| Crystal | Symmetry | Theory | Result |
|---|---|---|---|
| SnZnBaSi2 | I-4m2 | rev-vdW-DF2 | DOS near EF (about ±0.2 eV) 0.406 states/eV per atom |
| ordered In0.625Ga0.375N | Cm | r²SCAN | mean bond length at the Ga site for 4-fold coordination 1.986 Å |